TlAlF₆ (space group No. 14)
functional: r²SCAN+rVV10
hole mass in the heaviest direction: 4.36 mₑ
holes' distance to the next band at their edge: 0.00 eV
electrons' least distance to the next band, among the states near their edge: 1.09 eV
holes' least distance to the next band, among the states near their edge: 0.00 eV

BeInF₅ (space group No. 2)
functional: r²SCAN+rVV10
hole mass in the heaviest direction: 10.36 mₑ
holes' distance to the next band at their edge: 0.06 eV
electrons' least distance to the next band, among the states near their edge: 2.49 eV
holes' least distance to the next band, among the states near their edge: 0.01 eV
distance from the electrons' edge to the other spin's: 0.00 eV
distance from the holes' edge to the other spin's: 0.00 eV

CaAl2O(BO3)2 (space group R32)
functional: r²SCAN+rVV10
hole mass in the heaviest direction: 16.89 mₑ
holes' distance to the next band at their edge: 0.32 eV
electrons' least distance to the next band, among the states near their edge: 1.95 eV
holes' least distance to the next band, among the states near their edge: 0.00 eV

LiGaO₂ (space group No. 26)
functional: r²SCAN+rVV10
hole mass in the heaviest direction: 7.39 mₑ
holes' distance to the next band at their edge: 0.02 eV
electrons' least distance to the next band, among the states near their edge: 3.03 eV
holes' least distance to the next band, among the states near their edge: 0.01 eV
distance from the electrons' edge to the other spin's: 0.00 eV
distance from the holes' edge to the other spin's: 0.00 eV

Na2PbF6 (space group P-31m)
functional: r²SCAN+rVV10
hole mass in the heaviest direction: 26.7 mₑ
holes' distance to the next band at their edge: 0.00 eV
electrons' least distance to the next band, among the states near their edge: 5.00 eV
holes' least distance to the next band, among the states near their edge: 0.00 eV

PbB₂TeO₆ (space group No. 148)
functional: r²SCAN+rVV10
hole mass in the heaviest direction: 1.11 mₑ
holes' distance to the next band at their edge: 2.50 eV
electrons' least distance to the next band, among the states near their edge: 0.69 eV
holes' least distance to the next band, among the states near their edge: 2.33 eV

HgTh(AsO4)2 (space group I-4m2)
functional: r²SCAN+rVV10
hole mass in the heaviest direction: 11.75 mₑ
holes' distance to the next band at their edge: 0.68 eV
electrons' least distance to the next band, among the states near their edge: 2.76 eV
holes' least distance to the next band, among the states near their edge: 0.30 eV

Rb₂SnCl₆ (space group No. 225)
functional: r²SCAN+rVV10
hole mass in the heaviest direction: 2.01 mₑ
holes' distance to the next band at their edge: 0.00 eV
electrons' least distance to the next band, among the states near their edge: 3.54 eV
holes' least distance to the next band, among the states near their edge: 0.00 eV